Computed values

Calculations on hexagonal YbAu$_{3}$B$_{2}$ (space group P6/mmm) with PBEsol (remark: doubtful: two programs disagree under PBEsol) yield a density of states N(E) averaged over approximately E$_{F}$ ± 0.2 eV of 0.410 states/eV per atom.

Calculations on cubic La$_{3}$RuSn (space group Pm$\bar{3}$m) (under 4 GPa pressure) with SCAN yield a density of states N(E) averaged over approximately E$_{F}$ ± 0.2 eV of 0.496 states/eV per atom.